Computed values

* ZrAl (space group Cmcm), no deviation from stoichiometry: r2SCAN + transition-state theory with r2SCAN vibrations (remark: this method missed its lab check on diffusion in compounds; a lower path may exist) diffusion activation energy Q of Zr in the c direction at 300 °C (net atomic transport, not tracer) 4.16 eV, base-10 logarithm of the net-transport diffusion coefficient of zirconium along [001], as distinct from its tracer value, in cm²/s at 100 °C -57.5, base-10 logarithm of the net-transport diffusion coefficient of zirconium along [001], as distinct from its tracer value, in cm²/s at 300 °C -37.9, base-10 logarithm of the net-transport diffusion coefficient of zirconium along [001], as distinct from its tracer value, in cm²/s at 400 °C -32.5, D0 of Zr for net transport (not tracer), ∥ c 0.04 cm²/s, activation volume ΔV* of the net-transport diffusion coefficient of Zr along c (not the tracer coefficient) 0.56 atomic volumes